Computed values

Crystal; Symmetry; System; Theory; Remark; Result
AsBa₂N₃; Cmcm, No. 63; -; r²SCAN; -; V/N 19 Å^3/atom
C1b MnPtSb; -; -; r²SCAN; -; bulk modulus K 118 GPa
GeMoO4; Cc; -; r²SCAN; -; V/N 10 Å^3/atom
Cu₂MoO₅; I4₁/a, No. 88; -; HSE; -; average altermagnetic spin splitting (HSE06) 0.165 eV
B7Se3; C2/m; (001) surface; r²SCAN+rVV10; -; WF 4.9 eV
TiVGe; I4/mmm; -; revTPSS; -; "theoretical density 6.44 g/cc; electronic DOS g(E_F) 0.53 per eV per atom"
MnCo2AlGe2; P-3m1; -; r²SCAN; -; V/N 13 Å^3/atom
AlLiPt₂; P2₁, No. 4; -; r²SCAN; -; "energy liberated on incorporation of N₂ 1.68 eV per molecule; relative mass taken up as N₂ in the first step 3.3 %"
Co₄GeNb₅; C2/m, No. 12; -; r²SCAN; the magnetic order is undecided; magnetization M 0.0 Bohr magnetons per atom
TaTe₅W; C2/m, No. 12; no spin; r²SCAN+rVV10; -; ΔH_f -0.2 eV atom⁻¹
O₂SnV; P3̄, No. 147; -; r²SCAN+U+rVV10; -; "theoretical density 5.05 g/cc; decomposition energy (negative if stable) 90 meV/atom; electronic DOS g(E_F) 0.33 per eV per atom"
Ni₂Sc₅; C2/c, No. 15; -; r²SCAN; -; ΔH_f -0.3 eV atom⁻¹
HfLaO; P3̄, No. 147; -; r²SCAN; the magnetic order is undecided; magnetization M 0.0 Bohr magnetons per atom
PV₂ (071) surface; Amm2, No. 38; -; r²SCAN; -; γ_surf 2.2 J m⁻²
Cd₃Ni₂O₇Sn; R3̄m, No. 166; start: HSE06; spin-polarised G0W0@HSE06 (with r²SCAN+U's spin-orbit coupling added); -; "HSE06+G0W0 band gap with spin-orbit coupling 2.20 eV; splitting between majority- and minority-spin CBMs (HSE06-based G0W0, SOC included) 0.00 eV; offset of the lowest unoccupied d level above the conduction band edge from HSE06-based G₀W₀ including spin-orbit coupling 2.46 eV"
CrF₈Ti; P4₁2₁2, No. 92; -; r²SCAN+U+rVV10; -; V/N 12 Å^3/atom
AsSb; Pbam, No. 55; -; r²SCAN+rVV10; -; magnetization M 0.0 Bohr magnetons per atom
Sb₂Se₇V; P1̄, No. 2; -; r²SCAN+rVV10; -; ΔH_f -0.3 eV atom⁻¹
Ga₂O₅Zn₂; P1̄, No. 2; -; r²SCAN; -; V/N 10 Å^3/atom
SrMgMn2O3Te; I4mm; -; r²SCAN; -; ΔH_f -2.1 eV atom⁻¹
Pd₅SV; P4/mmm, No. 123; double counting: fixed, bands: pbesol, kelvin: 600; PBEsol+DMFT at 600 K with a fixed double counting; -; magnetic-ion PDOS normalized to the total DOS at the poorer DMFT gap edge (0 when the gap is absent or determined by a wide band) 0.00 %
O₄TcZr; P2/c, No. 13; -; r²SCAN; -; "highest magnetic moment on any atom 1.68 Bohr magnetons; magnetic polarization J 0.00 T; energy advantage of parallel spin alignment over the best alternative arrangement -36 meV per magnetic atom"
AlMn₃NaO₈ (0001) surface; R3̄m, No. 166; -; r²SCAN; -; valence band maximum below the vacuum level 5.5 eV
AlInMgO₄; Pnma, No. 62; -; r²SCAN; -; magnetization M 0.0 Bohr magnetons per atom
Fe4Ge3; P-3m1; -; r²SCAN; the magnetic order is undecided; magnetization M 0.6 Bohr magnetons per atom
LiNbCrB6; P63/mmc; -; r²SCAN; -; "theoretical density 4.82 g/cc; decomposition energy (negative if stable) 10 meV/atom; atomisation energy per atom 5.90 eV atom⁻¹; electronic DOS g(E_F) 0.09 per eV per atom"
InPtS₄; P1̄, No. 2; -; r²SCAN+rVV10; -; theoretical energy gap 0.4 eV
O₅Y₄; C2/m, No. 12; -; r²SCAN; -; "theoretical density 5.07 g/cc; decomposition energy (negative if stable) 68 meV/atom; atomisation energy per atom 6.93 eV atom⁻¹"
PdF4; Fdd2; -; r²SCAN; -; "F₂ release energy 1.77 eV per molecule; relative mass loss Δm/m_0 for the first F₂ release step 10.4 %"
wurtzite MnN; -; -; r²SCAN; -; V/N 11 Å^3/atom
Bi₂InTe₃; I4/mmm, No. 139; -; r²SCAN+rVV10; -; ΔH_f -0.1 eV atom⁻¹
Co₄H₅V; I4/m, No. 87; -; GGA-PBEsol; -; ΔH_f -0.2 eV atom⁻¹